Formula; Space group; System; Theory; Result
Bi7AsSe4; P3m1; [1-100], [0001] shear strain component = +1.5%; PBE+D3(BJ); "mean distance to the nearest neighbour 2.969 Å; shortest distance from Se to its first shell of neighbours 2.915 Å; longest distance from Se to its first shell of neighbours 3.274 Å"
ordered AlP0.25As0.75; Pmm2; +3% biaxial (001) strain at constant perpendicular cell length; PBEsol; "mean distance to the nearest neighbour 2.465 Å; shortest distance from As to its first shell of neighbours 2.499 Å; longest distance from As to its first shell of neighbours 2.518 Å"